| crystal | case | functional | remark | ¹¹⁵In C_Q [MHz] | quadrupolar asymmetry |
|---|---|---|---|---|---|
| amorphous indium zinc oxide with an atomic In:Zn ratio of 5:1 | In atom (bonded to 5 O at 2.06 to 2.20 Å), defect-free, melt-quenched sample 7 | r²SCAN | such values missed their lab check, which had only other elements; a learned potential made the glass; the sign means little, as η is near 1 | -69 | 0.97 |